DFT results

With r2SCAN+rVV10, we obtain for C16H10F4I2N6O2 (space group P-1) a formation energy of -0.3 eV per atom.
With r2SCAN meta-GGA, we obtain for Mo3Mn8Si8 (space group Pnma, #62) a formation energy of -0.4 eV per atom.
With r2SCAN meta-GGA, we obtain for CsXeF7 (space group P2_13, #198) a gap slope with pressure of -18.9 meV/GPa, a theoretical gap slope with log volume of 0.30 eV, a theoretical least direct gap slope with log volume of 0.23 eV and a hydrostatic bulk modulus of 16.1 GPa.
Calculations on Y5Ge3O (space group P63/mcm) with r2SCAN meta-GGA yield a resistivity times mean free path along worst axis of 57.8 ×10⁻¹⁶ Ω m².
Calculations on C4H6CdClN3O3S (space group P-1) with r2SCAN+rVV10 yield a field gradient Vzz (S) of -1.54 ×10²¹ V/m², a field gradient's asymmetry (S) of 0.99, a quadrupole coupling size (S) of 2.58 MHz, a highest NQR line (S) of 1.49 MHz, a field gradient Vzz (Cl) of -6.28 ×10²¹ V/m² and a field gradient's asymmetry (Cl) of 0.47.
With r2SCAN+rVV10, we obtain for PdPtAuTe4 (space group Imma, #74) a formation energy of -0.3 eV per atom.
Calculations on TmPdAs (space group Pnma, #62) with r2SCAN meta-GGA yield an absorption of a small sphere in water (400 to 700 nm) of 10 μm²/μm³ and an absorption of a small sphere in water (700 to 1350 nm) of 2.6 μm²/μm³.
Calculations on SrAu2Ga5 (space group C2/m, #12) with r2SCAN meta-GGA yield a formation energy of -0.4 eV per atom.
With r2SCAN+U, we obtain for MnSeO4 (space group Pnma, #62) a bulk modulus of 62 GPa.
With r2SCAN meta-GGA, we obtain for Sr2Zn3GaGe4 (space group P-4m2, #115) a bulk modulus of 63 GPa.
With r2SCAN meta-GGA, we obtain for Ta2MnFe3 (space group R-3m, #166) a magnetisation of 1.09 T and a spin polarisation at Fermi level of 15 %.
Calculations on Ru4PdGa5 (space group P4/mmm, #123) with r2SCAN meta-GGA yield a volume of 14 Å³ per atom.